A neutral Au vacancy (V(Au)) in tetragonal InAu2Y2 in P4/mbm (30-atom cell, chemical potentials of the pure elements) was studied in PET-MAD-S 1.6 (machine-learned potential), where its formation energy equals 1.7 eV.
Neutral O at an interstitial site (O(i)) in cubic Ag7Au in Fm-3m (Au-rich environment, 32 atoms per supercell) was studied in r2SCAN (remark: doubtful), where its formation energy equals 0.7 eV.
A neutral N self-interstitial (N(i)) in trigonal WTaN in P3m1 (27-atom cell, chemical potentials of the pure elements) was studied in PBEsol (remark: doubtful), where its formation energy equals -0.5 eV.
A neutral Au vacancy in BaAu3Si in R3 (35-atom cell, from the pure elements) was studied in PET-OMat-S (machine-learned potential), where its formation energy equals 0.6 eV.
The (111) facet of cubic OsRb2F6 in Fm-3m (film thickness 14.9 Å) was studied in r2SCAN (remark: doubtful: the run may have ended in a false, metastable or unconverged electronic or spin state), where its density of states N(E) averaged over approximately EF ± 0.2 eV equals 0.418 states/eV per atom and its near-EF spin polarization equals -100 %.
Neutral H at an interstitial site (H(i)) in trigonal MnHf2Ba3O9 in P-3m1 (30 atoms/cell) was studied in BLYP, where its computed occupied-unoccupied gap equals 0.127 eV.
The (100) surface of BaRh2GaAs in I4mm (4.2 Å film) was studied in PBEsol, where its density of states N(E) averaged over approximately EF ± 0.2 eV equals 0.649 states/eV per atom.
tetragonal GaIr2Ta in P4/mmm was studied in HSE06, where its density of states N(E) averaged over approximately EF ± 0.4 eV equals 0.334 states/eV per atom.
Within r2SCAN, the (001) facet of monoclinic Au3O4 in P21/c (film thickness 8.1 Å) is found to have an average nearest-neighbor distance ⟨dNN⟩ of 1.984 Å, a film thickness t from the outermost nuclear positions of 7.661 Å and a shortest interatomic distance of 1.934 Å.
rhombohedral ordered Mg0.2Cd0.4Zn0.4Se in R3m was studied in PBEsol, where its hole effective mass (harmonic mean over directions) equals 0.273 m₀, its GH equals 18.62 GPa, its E_VRH equals 50.17 GPa, its C11 equals 83.42 GPa and its C12 equals 40.70 GPa.
Within HSE06, orthorhombic Zr2N2O in Immm (with +3% equibiaxial strain parallel to (100) in the ordered crystal's frame) is found to have a computed largest Eg near the Fermi energy of 2.962 eV and a computed occupied-unoccupied gap of 2.962 eV.
tetragonal SnIn12Ca3 in P4/mmm was studied in HSE06, where its density of states N(E) averaged over approximately EF ± 0.4 eV equals 0.426 states/eV per atom.
The (10-10) facet of hexagonal InPd2Sr in P63/mmc (film thickness 4.0 Å) was studied in HSE06 (remark: doubtful), where its WF equals 2.9 eV.
Within rev-vdW-DF2, Cl substituting for S (6-fold site) in ScTl2BiS4 in P2/m (1 in 16) (remark: doubtful: it includes the strain energy of another functional's geometry) is found to have a substitution energy of -0.1 eV.
Within r²SCAN+SOC, orthorhombic RhTaP in Pnma is found to have a density of states N(E) averaged over approximately EF ± 0.4 eV of 0.543 states/eV per atom.
A Ru dopant on a Sn site (Ru(Sn)) in stannite SnHgCu2Se4 in I-42m (1/5 substitution) was studied in r2SCAN, where its net μ_spin per cell equals 0.000 μ_B and its largest atomic spin magnetic moment equals 0.000 μ_B.
orthorhombic TlO4Cl was studied in HISS, where its computed smallest valence-to-conduction band gap at the same k-point equals 7.098 eV.
Within r²SCAN+SOC, a neutral B interstitial in ScZnGa5 in P4/mmm (28-atom cell) is found to have a density of states N(E) averaged over approximately EF ± 0.4 eV of 0.334 states/eV per atom.
Within rVV10, a two-dimensional structure of monoclinic ordered PtS0.5SeTe0.5 in P21 (1-layer slab) is found to have a hole effective mass (harmonic mean over directions) of 0.728 m₀.
Within PBEsol, trigonal Al3CuNi in P3m1 is found to have a density of states N(E) averaged over approximately EF ± 0.4 eV of 0.204 states/eV per atom.
Within HSE12s, hexagonal SnPt2Sc in P63/mmc is found to have a density of states N(E) averaged over approximately EF ± 0.4 eV of 0.320 states/eV per atom.
Within PBEsol, a neutral Rh vacancy (site 2 of 2) in CrMnRh6 in P-6m2 (24-atom cell, from the pure elements) (remark: doubtful) is found to have a formation energy of 2.3 eV.
Within HSE06, Cs4Co2Se3SF2 in Cm is found to have a volume of 24 Å^3/atom.
Within BLYP, a Ta dopant on a Cu site (Ta(Cu)) in stannite-type SnCdCu2Te4 (1/8 substitution) (remark: doubtful: it includes the strain energy of another functional's geometry) is found to have a substitution energy of 1.2 eV.